N12 run on tetragonal LaCoSnN (P4/nmm) finished: density of states within about 0.2 eV of the Fermi level = 0.778 states/eV per atom, largest spin moment on one atom = 0.000 μB
BEEF-vdW run on monoclinic Cu2HgSnSTe3 (Cm), [010] axis strained uniaxially by +2% finished: density of states within about 0.2 eV of the Fermi level = 0.065 states/eV per atom
r2SCAN run on NiSi2 (Fm-3m), -0.75% biaxial strain in the (001) plane finished: density of states within about 0.2 eV of the Fermi level = 0.273 states/eV per atom, mean Fermi velocity = 6.710 10⁵ m/s, energy relative to the unstrained cell = 0.208 meV/atom, mean in-plane stress, positive in tension = -0.680 GPa
LDA run on orthorhombic SrYMg4Ir2 (Amm2) finished: density of states within about 0.2 eV of the Fermi level = 0.557 states/eV per atom
WC run on tetragonal TiVGe (I4/mmm), strained +6.75% in shear between [100] and [001] finished: density of states within about 0.2 eV of the Fermi level = 0.610 states/eV per atom
optB88-vdW run on Cd4Te3S (Pm-3m) finished: density of states within about 0.2 eV of the Fermi level = 0.483 states/eV per atom, shear modulus (Hill average) = 23.50 GPa, Young's modulus (Hill average) = 61.35 GPa, elastic constant C11 = 96.48 GPa, elastic constant C12 = 30.42 GPa, elastic constant C44 = 18.67 GPa
HSE06 run on cubic Cr3Ge (Fm-3m) finished: density of states within about 0.2 eV of the Fermi level = 0.421 states/eV per atom, spin polarisation near the Fermi level = -98.25 %, largest spin moment on one atom = 3.176 μB
mBEEF run on monoclinic TiWRu2Si4 (P2/m), at the lattice parameters of TiWNi2Si4 finished: density of states within about 0.2 eV of the Fermi level = 0.592 states/eV per atom
r2SCAN run on monoclinic Ba2Rh2Zn (C2/c) finished: density of states within about 0.2 eV of the Fermi level = 0.384 states/eV per atom
mTASK run on tetragonal ordered Sr0.2Ca0.8Ag (P4/mmm), biaxial ε∥ = +0.5%, (001) plane finished: density of states within about 0.2 eV of the Fermi level = 0.617 states/eV per atom
PBEsol run on tetragonal BaCdPt (P4/nmm), biaxial ε∥ = -1.2%, (001) plane finished: density of states within about 0.2 eV of the Fermi level = 0.351 states/eV per atom, energy relative to the unstrained cell = 1.403 meV/atom, mean in-plane stress, positive in tension = -0.667 GPa
LDA run on monoclinic tungsten diarsenide (C2/m), biaxially strained by +2.4% in the (100) plane, cell otherwise fixed finished: density of states within about 0.2 eV of the Fermi level = 0.393 states/eV per atom, energy relative to the unstrained cell = 21.31 meV/atom, mean in-plane stress, positive in tension = 8.293 GPa
r2SCAN run on trigonal Ir3Si2 (P-3m1), biaxial ε∥ = -2%, (0001) plane finished: density of states within about 0.2 eV of the Fermi level = 0.195 states/eV per atom, energy relative to the unstrained cell = 12.87 meV/atom, mean in-plane stress, positive in tension = -7.062 GPa
HSE06 run on Ce2N2Cl5 (Cmmm), at 3 GPa (remark: doubtful) finished: density of states within about 0.2 eV of the Fermi level = 0.456 states/eV per atom
PBEsol run on MnCu4ZnAlGa (P4/mmm) finished: density of states within about 0.2 eV of the Fermi level = 0.351 states/eV per atom, spin polarisation near the Fermi level = -10.69 %, largest spin moment on one atom = 3.187 μB
MGGAC run on trigonal W2CoNi2Si4 (P3m1) finished: density of states within about 0.2 eV of the Fermi level = 0.283 states/eV per atom
LDA run on orthorhombic CoAu5 (Cmmm) (remark: not the ground state) finished: density of states within about 0.2 eV of the Fermi level = 1.175 states/eV per atom, spin polarisation near the Fermi level = -74.55 %, largest spin moment on one atom = 1.643 μB
LDA (VWN) run on D019 WCo3 (P63/mmc), no spin (remark: doubtful: the smearing may have much effect on the result) finished: density of states within about 0.2 eV of the Fermi level = 1.003 states/eV per atom
TPSS run on hexagonal Mg2RhAl (P63/mmc) finished: density of states within about 0.2 eV of the Fermi level = 0.566 states/eV per atom
LDA run on BaSc2FeO6 (R-3) finished: density of states within about 0.2 eV of the Fermi level = 0.568 states/eV per atom, spin polarisation near the Fermi level = -100 %, largest spin moment on one atom = 1.593 μB
PBEsol run on Au5Ga3 (P4/mmm) finished: density of states within about 0.2 eV of the Fermi level = 0.301 states/eV per atom
r2SCAN+rVV10 run on HfTi2Cr2N5 (R3m), +0.8% biaxial strain in the (0001) plane finished: density of states within about 0.2 eV of the Fermi level = 0.260 states/eV per atom, spin polarisation near the Fermi level = -13.44 %, largest spin moment on one atom = 2.525 μB
PBEsol run on orthorhombic Hf2B3C (Imm2), -3% uniaxial deformation along [010], cell otherwise fixed finished: density of states within about 0.2 eV of the Fermi level = 0.272 states/eV per atom, energy relative to the unstrained cell = 10.94 meV/atom, uniaxial stress, positive in tension = -12.76 GPa
r2SCAN run on hexagonal Mn3Ge (P63/mmc), [1-100] axis strained uniaxially by +2.4% finished: density of states within about 0.2 eV of the Fermi level = 0.739 states/eV per atom, spin polarisation near the Fermi level = -19.53 %, largest spin moment on one atom = 2.261 μB [experiment: unstrained Mn3Ge (hexagonal, P63/mmc): ordered moment = 2 μB (for Mn, neutron diffraction)]